First-principles data

Task: estimate the r²SCAN result for Fe4 Ni5 Pt1 (C2/m).
Answer: 3d-projected electron count per Fe site in the occupied bands 6.6, occupied Fe 3d band center relative to the Fermi level -3.25 eV, 3d-projected electron count per Ni site in the occupied bands 8.8, occupied Ni 3d band center relative to the Fermi level -2.39 eV, 5d-projected electron count per Pt site in the occupied bands 9.1 and occupied Pt 5d band center relative to the Fermi level -4.18 eV

Task: estimate the r²SCAN result for Pd4SnTe (Cmcm).
Answer: electronic density of states at the Fermi level N(EF) 0.31 per eV per atom

Q: What does r²SCAN give for Hf1 Ni1 Pd2 (P4/mmm)?
A: The shear modulus is 91.0 GPa, the Young's modulus is 236 GPa, the ν is 0.30, the crystallographic density Dx is 12.6 g cm⁻³, the bulk modulus (K) is 196 GPa and the universal anisotropy index A^U is 0.22.

Task: estimate the r2SCAN+U+rVV10 result for Br5 Cs1 Mg1 Mn1 (C2/c).
Answer: average Bader volume per Cs atom 37.8 Å3, average Bader volume per Mg atom 6.1 Å3, average Bader volume per Mn atom 15.2 Å3 and average Bader volume per Br atom 40.6 Å3

Task: estimate the r2SCAN+rVV10 result for F3 H2 Hg1 (P21/m).
Answer: reflectance at 450 nm 28 %, reflectance at 550 nm 36 %, reflectance at 633 nm 37 % and reflectance at 650 nm 37 %

Task: estimate the r²SCAN result for Fe2 Ni1 P2 Ru1 (Pmc21).
Answer: heat of formation -0.44 eV/atom

Q: What does r²SCAN give for Pd2 Pt1 Rh1 Sn2 (Pmc21)?
A: The C11 is 228 GPa, the C12 is 153 GPa, the C13 is 140 GPa, the C22 is 258 GPa, the C23 is 109 GPa and the C33 is 188 GPa.

Task: estimate the r²SCAN result for Nb4 Ta1 W4 (I4/mmm).
Answer: small-sphere absorption in water over the 400–700 nm range 12 μm²/μm³ and small-sphere absorption in water over the 700–1350 nm range 4.4 μm²/μm³

Task: estimate the r²SCAN result for In3 La8 Zn1 (Cmc21).
Answer: 5s-projected electron count per In site in the occupied bands 1.2, occupied In 5s band center relative to the Fermi level -5.33 eV, 5p-projected electron count per In site in the occupied bands 2.2 and occupied In 5p band center relative to the Fermi level -1.35 eV

Task: estimate the r²SCAN result for RhPd5Al6 (Cmmm).
Answer: average Bader volume per Rh atom 23.2 Å3, average Bader volume per Pd atom 21.5 Å3 and average Bader volume per Al atom 6.3 Å3

Task: estimate the r²SCAN result for Bi1 H3 Pu3 (Pm-3n).
Answer: absolute value of the spin moment μS at the Pu site (SOC included) 4.35 μ_B, absolute value of the spin moment μS at the Bi site (SOC included) 0.17 μ_B and net spin magnetisation including spin-orbit coupling 17.52 μB per formula unit

Task: estimate the r²SCAN result for Ge3 Ni1 Y1 (I4mm).
Answer: interband contribution to ε2 at 3 eV 17 and interband contribution to ε2 at 5 eV 10

Q: What does HSE06 give for Pt2InSb (Pbcm)?
A: The calculated band-gap energy is 0.00 eV.

Task: estimate the r²SCAN result for Ni5 Pt7 (C2).
Answer: spontaneous magnetization 0.51 T and spin polarization at the Fermi level -59 %

Task: estimate the r²SCAN result for Ag2 Al1 (P21/m).
Answer: dNN(Ag–Al) 2.73 Å

Q: What does r2SCAN+rVV10 give for Ag2Te2Se3 (P-1)?
A: The small-sphere absorption in water over the 400–700 nm range is 10 μm²/μm³ and the small-sphere absorption in water over the 700–1350 nm range is 4.1 μm²/μm³.

Q: What does r2SCAN shifted to the HSE06 gap+SOC give for Bi2 Ca1 S4 (Pnma)?
A: The calculated onset energy in excess of the band gap Eg is 0.24 eV, the photon energy at which the direct absorption coefficient reaches 10 μm⁻¹ is 2.21 eV, the direct absorption coefficient at 589 nm is 8.8 per μm and the photovoltaic efficiency limit of a 0.5 μm film from direct optical transitions is 25.4 %.

Task: estimate the r²SCAN result for F5 Ga1 Mg1 (C2221).
Answer: heat of formation -3.29 eV/atom

Q: What does HSE06 give for C7H10Cl3NO4 (P31)?
A: The calculated minimum direct energy gap is 5.81 eV and the bandgap calculated with spin–orbit coupling (SOC) is 5.79 eV.

Q: What does r2SCAN+rVV10 give for RbGaZrBr6 (P-31c)?
A: The electron effective mass for density of states calculations is 21 m_e, the Nc at 300 K is 2.4e+21 cm^-3, the energy separation between the two lowest conduction bands is 0.00 eV, the hole effective mass is 11 m_e, the density of states effective mass of holes is 18 m_e and the Nv at 300 K is 1.8e+21 cm^-3.

Task: estimate the r2SCAN+rVV10 result for Bi2 Cl9 Fr3 (P-3m1).
Answer: average Bader volume per Fr atom 43.1 Å3, average Bader volume per Bi atom 19.9 Å3 and average Bader volume per Cl atom 33.6 Å3

Task: estimate the r²SCAN result for Ge3 O8 Sr2 (P21/c).
Answer: B/G 2.07, longitudinal speed of sound 4.61 km s⁻¹, S-wave velocity VS 2.50 km s⁻¹, Debye velocity 2.79 km s⁻¹, Debye temperature (ΘD) 335 K and glass limit of κ_lat 0.87 W m-1 K-1

Task: estimate the r²SCAN result for Ga1 Mg1 Rh4 Sc2 (P4/mmm).
Answer: real part of the relative permittivity at 633 nm -6.8 and ε″(633 nm) 16

Task: estimate the r²SCAN result for Ge1 N4 Si1 Zn2 (P21).
Answer: Ge-site Vzz -1.00 ×10²¹ V/m², Ge-site field-gradient asymmetry parameter 0.99, abs(CQ) for Ge 4.75 MHz, highest zero-field quadrupole resonance frequency of the Ge nuclei 0.725 MHz, Si-site Vzz 0.45 ×10²¹ V/m² and Si-site field-gradient asymmetry parameter 0.62